DFT results

GGA-PBE gives HgIn (R-3m, rhombohedral) (-2.25% equibiaxial strain in (0001), other strain components zero) an avg. NN distance r_NN of 3.121 angstrom, a shortest bond length from In to its first coordination sphere of 3.121 angstrom and a maximum first-shell In–neighbour separation r_max of 3.121 angstrom. LDA gives ordered Hf0.5Ti0.5OsAs (Amm2, orthorhombic) (+1% equibiaxial strain in (100), other strain components zero) an avg. NN distance r_NN of 2.553 angstrom, a shortest bond length from As to its first coordination sphere of 2.469 angstrom and a maximum first-shell As–neighbour separation r_max of 2.850 angstrom. GGA-PBE gives Sc2GeSiO7 (Cm, monoclinic) (+2.4% equibiaxial strain in (010), other strain components zero) an avg. NN distance r_NN of 1.783 angstrom, a shortest bond length from Si to its first coordination sphere of 1.634 angstrom and a maximum first-shell Si–neighbour separation r_max of 1.682 angstrom. r²SCAN gives ordered Sc0.4In0.2Ga0.4N (Immm, orthorhombic) (using the Sc2InAl2N5 cell parameters) an avg. NN distance r_NN of 2.139 angstrom and an average of the 6 shortest interatomic distances from the Ga site of 2.179 angstrom. GGA-PBE gives V4TiCN4 (P3m1, trigonal) (using the W4TiCN4 cell parameters) an avg. NN distance r_NN of 2.156 angstrom and an average of the 6 shortest interatomic distances from the V site of 2.172 angstrom. GGA-PBE predicts that ReCu (P4/mmm, tetragonal) (using the TaCu cell parameters) has an avg. NN distance r_NN of 2.770 angstrom and an average of the 12 shortest interatomic distances from the Re site of 2.779 angstrom. GGA-PBEsol predicts that Cu2PdH2 (I4/mmm) (on the lattice of Li2PdH2) has an avg. NN distance r_NN of 1.721 angstrom and an average of the 5 shortest interatomic distances from the Cu site of 2.074 angstrom. GGA-PBEsol predicts that NbSb2O6 (Pbca, orthorhombic) (using the NbBi2O6 cell parameters) has an avg. NN distance r_NN of 2.018 angstrom and an average of the 7 shortest interatomic distances from the Sb site of 2.373 angstrom. GGA-PBEsol predicts that MnFeCoNi (Pmm2, orthorhombic) (+1.6% axial strain along [100] at fixed cross-section) has an avg. NN distance r_NN of 2.446 angstrom, a shortest bond length from Fe to its first coordination sphere of 2.431 angstrom and a maximum first-shell Fe–neighbour separation r_max of 2.514 angstrom. r²SCAN predicts that ScNbO4 (Cmmm, orthorhombic) (+1.2% [100]/[001] shear strain) has an avg. NN distance r_NN of 1.996 angstrom, a shortest bond length from Nb to its first coordination sphere of 1.952 angstrom and a maximum first-shell Nb–neighbour separation r_max of 2.021 angstrom. GGA-PBE gives Cd2HgTe3 (C222) (+3% biaxial strain in the (001) plane, other dimensions held) an avg. NN distance r_NN of 2.926 angstrom, a shortest bond length from Te to its first coordination sphere of 2.924 angstrom and a maximum first-shell Te–neighbour separation r_max of 2.940 angstrom. GGA-PBEsol gives CaCdPb (P-62m, hexagonal) (+2% axial strain along [1-100] at fixed cross-section) an avg. NN distance r_NN of 3.077 angstrom, a shortest bond length from Ca to its first coordination sphere of 3.291 angstrom and a maximum first-shell Ca–neighbour separation r_max of 4.030 angstrom. GGA-PBE predicts that YAlP2 (P3m1, trigonal) (using the InAlP2 cell parameters) has an avg. NN distance r_NN of 2.393 angstrom and an average of the 4 shortest interatomic distances from the Y site of 2.595 angstrom. rVV10 predicts that TiPBr (P-6m2) (+1.5% biaxial strain in the (0001) plane, other dimensions held) has an avg. NN distance r_NN of 2.539 angstrom, a shortest bond length from Br to its first coordination sphere of 2.718 angstrom and a maximum first-shell Br–neighbour separation r_max of 2.718 angstrom. GGA-PBEsol gives Mg3Zn2CdS3Se3 (P31m, trigonal) (+2.4% axial strain along [0001] at fixed cross-section) an avg. NN distance r_NN of 2.428 angstrom, a shortest bond length from Se to its first coordination sphere of 2.453 angstrom and a maximum first-shell Se–neighbour separation r_max of 2.637 angstrom. PBE+D3(BJ) predicts that SnPtSe4 (P-3m1, trigonal) (using the VPtSe4 cell parameters) has an avg. NN distance r_NN of 2.575 angstrom and an average of the 6 shortest interatomic distances from the Sn site of 2.665 angstrom.